{"formula": "amorphous Si3N4 surface with 4.3 F atoms and 4.3 NH groups per nm²", "case": "reaction RuO4 → RuO4* (with its Ru=O added across a bond of the surface's Si, which opens), 1.16 nm² surface unit cell", "xc": "HSE06-D3(BJ)//r²SCAN+rVV10", "remark": "not checked against measurements; its edge-sharing tetrahedra may be unusually reactive; one patch of a glass that a learned potential made; the slab has a lower form", "reaction energy from the separated reactants to the adsorbed products, with the surface annealed [eV]": -0.18}
{"formula": "dissociation of adsorbed CH3CH(CH3)NCHCNC(CH2)CH2 into adsorbed CH3CH(CH2)NCHCNC(CH2)CH2 and H on Ni(111)", "xc": "optB88-vdW//rev-vdW-DF2", "remark": "not checked against measurements", "energy change of the surface reaction, each species adsorbed on its own [eV]": 0.26}
{"formula": "Rh(c-CCHCHCHCH)* → Rh* + c-CCHCHCHCH* on Rh(211)", "xc": "r²SCAN+rVV10//rev-vdW-DF2", "remark": "this method puts whole depositions too far uphill; the slab's lower magnetic state isn't used", "energy change of the surface reaction, each species adsorbed on its own [eV]": -0.04}
{"formula": "clean β-Ga2O3(010)", "case": "ligand transfer O* + Hhfac → O-H* + hfac*, which hands hfac to a top Ga atom (originally bonded to 3 O), surface unit cell of 1.37 nm²", "xc": "ωB97M-V//r²SCAN+rVV10", "remark": "not checked against measurements; the surface is metastable, as it has a lower form", "reaction energy with the separated reactants as the zero of energy [eV]": -3.08, "reaction energy (from the separated reactants to the product, in the surface's lowest form found) [eV]": -3.26}
{"formula": "the reaction MoO(acac)2* → MoO(acac)* + acac* on Mo(321)", "case": "acac: acetylacetonate", "xc": "r²SCAN+rVV10//rev-vdW-DF2", "remark": "this method puts whole depositions too far uphill", "energy change of the surface reaction, each species adsorbed on its own [eV]": -1.42}
{"formula": "loss of one Cl atom from adsorbed SiClI to the surface, forming SiI* and Cl*, on Si-terminated Mo3Si(110)", "xc": "optB88-vdW//rev-vdW-DF2", "remark": "not checked against measurements", "energy change of the surface reaction, each species adsorbed on its own [eV]": 0.17}
{"formula": "α-cristobalite SiO2(101) with 4.9 single silanols per nm²", "case": "reaction O-Hf(NEtMe)3* + OH → O-Hf(NEtMe)2(NMeCHMe)* + H2O (hydrogen abstraction by a radical; following O-H* + Hf(NEtMe)4 → O-Hf(NEtMe)3* + HNEtMe; the grafted Hf is bonded to one O and one OH of the surface), 1.63 nm² cell", "xc": "RPBE//r²SCAN+rVV10", "remark": "not checked against measurements", "reaction energy from separated reactants to separated products [eV]": -1.43}
{"formula": "surface reaction cyclo[C(CH2CH3)CH2CH2CH2CH2CH2](ads) → cyclo[C(CH2CH3)CH2CH2CH2CH2CH](ads) + H(ads) on Ru(10-11)", "xc": "RPBE//rev-vdW-DF2", "remark": "not checked against measurements", "energy change of the surface reaction, each species adsorbed on its own [eV]": -0.45}
{"formula": "amorphous Al2O3 with 7.2 OH per nm²", "case": "reaction [C4H12NSi]* + Mo(CO)6 → [C4H12NSi]Mo(CO)5* + CO at a full inhibitor layer of bis(dimethylamino)dimethylsilane (bound by SiMe2(NMe2)2 + H* → SiC4H12N* + C2H7N; 1.8 per nm²), 1.11 nm² cell", "xc": "ωB97M-V//r²SCAN+rVV10", "remark": "not checked against measurements; one patch of a glass that a learned potential made; the slab has a lower form", "reaction energy with the products still adsorbed, referenced to the separated reactants [eV]": 0.20, "reaction energy from the separated reactants to the separated products [eV]": 0.40}
{"formula": "B2* → 2 B* on Si-terminated tetragonal MoSi2(112)", "xc": "optB88-vdW//rev-vdW-DF2", "remark": "not checked against measurements; the surface itself rearranges; an adsorbed atom has sunk below the surface", "energy change of the surface reaction, each species adsorbed on its own [eV]": -0.11}
{"formula": "the reaction C2H4* → 2 CH2* on Si/Ti-terminated C54-TiSi2(131) (axes a < b < c)", "xc": "optB88-vdW//rev-vdW-DF2", "remark": "not checked against measurements", "energy change of the surface reaction, each species adsorbed on its own [eV]": -0.22}
{"formula": "formation of Cl* and Si* from SiCl* on a NiSi(111) slab whose termination exposes both Ni and Si atoms", "xc": "RPBE//rev-vdW-DF2", "remark": "not checked against measurements", "energy change of the surface reaction, each species adsorbed on its own [eV]": -0.32}